## B3 aluminium arsenide, substitutional P impurity at the Al site
r2SCAN with HSE06 band edges results
highest stable charge q: 2 e
lowest thermodynamically stable charge state: -1 e

## cubic SrTiO3 (Pm-3m), Ru on Ti's site
r2SCAN with HSE06 band edges results
remark: a further charge may be stable
highest stable charge q: 4 e
lowest thermodynamically stable charge state: -2 e

## YAl₃N₄ (Cm), substitutional Mo impurity at the Y site, an ordered alloy
HSE06 results
highest stable charge q: 3 e

## rutile TiO2 (P42/mnm), interstitial Al
r2SCAN with HSE06 band edges results
remark: a lower state may be missing; a further charge may be stable
highest stable charge q: 3 e
lowest thermodynamically stable charge state: 1 e

## zinc-blende boron monophosphide (F4̄3m), F interstitial
r2SCAN with HSE06 band edges results
remark: a lower state may be missing
highest stable charge q: 1 e
lowest thermodynamically stable charge state: -1 e

## 3C-carborundum, Fe interstitial
r2SCAN with HSE06 band edges results
remark: a lower state may be missing; a further charge may be stable
highest stable charge q: 2 e
lowest thermodynamically stable charge state: 0.00 e

## alpha-germanium(II) telluride (R3m), substitutional Nb impurity at the Ge site
r2SCAN+rVV10 with HSE06 band edges results
remark: a charge may not be stable; this method missed its lab check
highest stable charge q: 2 e

## zinc-blende aluminum monophosphide, substitutional B impurity at the P site
HSE06 results
remark: a further charge may be stable
highest stable charge q: 0.00 e
lowest thermodynamically stable charge state: -2 e

## C-type scandium sesquioxide, C interstitial
r2SCAN with HSE06 band edges results
remark: a further charge may be stable; a lower state may be missing
highest stable charge q: 4 e
lowest thermodynamically stable charge state: 0.00 e

## IGZO (ZnInGaO₄) (R3m), substitutional Rh impurity at the Zn site
DD-RSH-CAM results
remark: a further charge may be stable
highest stable charge q: 3 e
lowest thermodynamically stable charge state: 0.00 e

## wurtzite cadmium(II) selenide, substitutional Ta impurity at the Cd site
DD-RSH-CAM results
remark: a further charge may be stable
highest stable charge q: 3 e
lowest thermodynamically stable charge state: 0.00 e

## MgAl2O4 spinel (Fd-3m), Hf on Mg's site
DD-RSH-CAM results
remark: a further charge may be stable
highest stable charge q: 2 e
lowest thermodynamically stable charge state: 0.00 e

## 2H-tungsten(IV) selenide, Cl interstitial
r2SCAN+rVV10 with HSE06 band edges results
remark: a lower state may be missing
highest stable charge q: 1 e
lowest thermodynamically stable charge state: -1 e

## Al₇BN₈ (Cm), substitutional Mo impurity at the Al site, an ordered alloy, on the 4b site with 4 N neighbours at a mean 1.90 Å
DD-RSH-CAM results
remark: a further charge may be stable
highest stable charge q: 3 e

## Nb_Hf point defect in suspended monolayer 1T-HfS₂
dielectric-dependent range-separated hybrid r2SCAN results
highest accessible stable charge state q: 1 e
minimum stable charge state: -2 e

## 3R-moly disulfide (R3m), Zn interstitial
r2SCAN+rVV10 with HSE06 band edges results
remark: a further charge may be stable; a lower state may be missing
highest stable charge q: 2 e
lowest thermodynamically stable charge state: 0.00 e

## zinc-blende CdS (F-43m), interstitial Ru
DD-RSH-CAM results
remark: a lower state may be missing; a further charge may be stable; this method missed its lab check
highest stable charge q: 3 e
lowest thermodynamically stable charge state: 0.00 e

## beta-trisilicon tetranitride (P6₃/m), substitutional Rh impurity at the Si site
HSE06 results
remark: a further charge may be stable
highest stable charge q: 1 e

## diarsenic triselenide (As₂Se₃) (C2/m), Na interstitial
HSE06 results
remark: a lower state may be missing; this method missed its lab check
highest stable charge q: 1 e
lowest thermodynamically stable charge state: 0.00 e

## cubic lanthanum sesquioxide (Ia3̄), substitutional Bi impurity at the La site, on the 8a site with 6 O neighbours at a mean 2.45 Å
DD-RSH-CAM results
highest stable charge q: 2 e
lowest thermodynamically stable charge state: -2 e

## sinoite (disilicon dinitride oxide), substitutional In impurity at the Si site
DD-RSH-CAM results
remark: a lower state may be missing; a further charge may be stable; this method missed its lab check
highest stable charge q: 3 e
lowest thermodynamically stable charge state: -3 e

## bixbyite In2O3 (Ia-3), Be on In's site, on the 24d site with 6 O neighbours at a mean 2.19 Å
DD-RSH-CAM results
remark: this method missed its lab check
highest stable charge q: 3 e
lowest thermodynamically stable charge state: -1 e

## tetraboron carbide (B₄C) (Cm), substitutional F impurity at the C site, on the 2a site with 4 B neighbours at a mean 1.56 Å
r2SCAN with HSE06 band edges results
remark: a charge may not be stable; a further charge may be stable
highest stable charge q: 3 e

## red copper oxide (Cu₂O) (Pn3̄m), substitutional Co impurity at the Cu site
HSE06 results
remark: this method missed its lab check
highest stable charge q: 1 e
lowest thermodynamically stable charge state: 0.00 e